Calculated properties

formula; symmetry; system; functional; result
cubic RuSi; No. 221; vacancy-mediated migration of Au, substitutional on the Ru site, paired with V_Ru; r²SCAN; "Bader charge of Au in the lowest-energy configuration -0.94 e; Au magnetic moment in the lowest-energy configuration 0 μB; relaxation volume Ω_rel of the lowest-energy state 2.3 Å³; shortest Au-Si distance in the lowest-energy state 2.61 angstrom; shortest Au-Ru distance in the lowest-energy state 2.89 angstrom"
cubic Mo3Si; No. 223; vacancy-mediated migration of Au, substitutional on the Mo site, paired with V_Mo; r²SCAN; "net Bader charge of the Au atom in the transition state -0.97 e; μ(Au) at the transition state 0 μB; relaxation volume at the saddle point 0.9 Å³; nearest gold-silicon distance at the transition state 2.51 angstrom; nearest gold-molybdenum distance at the transition state 2.61 angstrom"